Computed values

Ti<sub>3</sub>GaC [Pm-3m] by DFT-r2SCAN → formation enthalpy -0.7 eV per atom
AgSb<sub>2</sub> [P-3m1], antimony-121 Mössbauer spectra by r2SCAN+rVV10 → chemical isomer shift of antimony with respect to InSb -1.89 mm/s, quadrupolar coupling constant at the Sb nucleus -0.34 mm/s, main component V<sub>zz</sub> of the EFG tensor at Sb 0.78 ×10²¹ V/m², electric field gradient asymmetry η at the antimony nucleus 0.00
Lu(HSeO<sub>3</sub>)(SeO<sub>3</sub>)·2H<sub>2</sub>O [P2<sub>1</sub>2<sub>1</sub>2<sub>1</sub>] by r2SCAN+rVV10 → first-neighbor distance r(H–O) 0.97 angstrom, first-neighbor distance r(Se–O) 1.68 angstrom, first-neighbor distance r(Lu–O) 2.22 angstrom
U<sub>2</sub>RhC<sub>2</sub> [I4/mmm] by DFT-r2SCAN → mean U Bader volume 17.4 Å^3, mean Rh Bader volume 18.7 Å^3, mean C Bader volume 11.3 Å^3
Y<sub>4</sub>CuSn<sub>8</sub> [Pmm2] by DFT-r2SCAN → intensity reflection coefficient at 450 nm 53 %, intensity reflection coefficient at 550 nm 54 %, intensity reflection coefficient at 633 nm 56 %, intensity reflection coefficient at 650 nm 56 %
Sr<sub>2</sub>Pt [C2/m] by r2SCAN+rVV10 → unscreened Drude plasma frequency ħω_p 2.60 eV, lowest unscreened intraband plasma energy over electric-field directions 2.40 eV, lowest plasmon frequency 7.32 eV, localised surface plasmon Q factor (−ε<sub>1</sub>/ε<sub>2</sub>) for 633 nm light 0.36, solar-weighted absorptance of an optically thick sample 48 %, T<sub>lum</sub> (film thickness 10 nm) 49 %
MoHoO4Cl [#12] by DFT-r2SCAN → compression modulus 82 GPa
SrPdCuAl<sub>5</sub> [Imm2] by DFT-r2SCAN → n(Pd 4d) per atom summed over filled states 9.4, palladium 4d band centre (filled states only, Fermi level at zero) -4.38 eV, n(Cu 3d) per atom summed over filled states 9.7, copper 3d band centre (filled states only, Fermi level at zero) -4.04 eV, n(Al 3p) per atom summed over filled states 2.3, aluminum 3p band centre (filled states only, Fermi level at zero) -3.39 eV
LaAuZn [P-6m2] by DFT-r2SCAN → main component V<sub>zz</sub> of the EFG tensor at La 1.51 ×10²¹ V/m², electric field gradient asymmetry η at the lanthanum nucleus 0.00, La quadrupolar coupling magnitude 7.51 MHz, maximum lanthanum nuclear quadrupole resonance (NQR) frequency 1.61 MHz, main component V<sub>zz</sub> of the EFG tensor at Zn 9.28 ×10²¹ V/m², electric field gradient asymmetry η at the zinc nucleus 0.00
V<sub>3</sub>Cr<sub>2</sub>Mn [P4/mmm] by DFT-r2SCAN → Mn quadrupolar coupling magnitude 14.3 MHz, maximum manganese nuclear quadrupole resonance (NQR) frequency 4.28 MHz
C<sub>14</sub>H<sub>24</sub>F<sub>4</sub>N<sub>4</sub>Ti [P-1] by r2SCAN+rVV10 → Pugh's ratio B/G 2.41, v<sub>l</sub> 3.83 km/s, transverse elastic wave velocity v<sub>t</sub> 1.98 km/s, average sound speed v<sub>avg</sub> 2.22 km/s, characteristic Debye temperature Θ 326 K, minimal lattice thermal conductivity (k<sub>min</sub>) 1.1 W/m·K
LaPdAl<sub>4</sub> [Pmma] by DFT-r2SCAN → Drude plasma frequency 2.97 eV, Fermi-surface rms average of v<sub>F</sub> 3.82 ×10⁵ m/s, ρ<sub>0</sub> × λ 23.1 ×10⁻¹⁶ Ω m², minimum unscreened plasma frequency 2.59 eV, highest plasma frequency ω<sub>p</sub> in any direction 3.19 eV, ρ<sub>0λ</sub> along the best axis 18.5 ×10⁻¹⁶ Ω m²
La<sub>2</sub>Pd<sub>6</sub>Ga [P-3m1] by DFT-r2SCAN → elastic constant C<sub>11</sub> 187 GPa, elastic constant C<sub>12</sub> 84.2 GPa, elastic constant C<sub>13</sub> 88.1 GPa, elastic constant C<sub>33</sub> 156 GPa, elastic constant C<sub>44</sub> 28.2 GPa, elastic constant C<sub>14</sub> 10.0 GPa
KCuPO<sub>4</sub> [P2<sub>1</sub>] by DFT-HSE06 → magnitude of the largest Cu magnetic moment within atomic spheres 0.77 Bohr magnetons
PdAl [P2<sub>1</sub>3] by DFT-r2SCAN → ε′(633 nm) -3.6, absorptive part ε<sub>2</sub> of the complex permittivity for 633 nm light 17
ZnBeTe<sub>2</sub> [Pmn2<sub>1</sub>] by r2SCAN+rVV10 → VB1–VB2 splitting 0.03 eV